PBEsol run on CuPdTi2Hf2 (Cmmm), m/n superlattice, m = 1, n = 1 finished: average volume per atom = 17.0 Å^3/atom
r2SCAN+D3(BJ) run on TaSeS (R3m), m/n superlattice, m = 2, n = 2 finished: average volume per atom = 20.7 Å^3/atom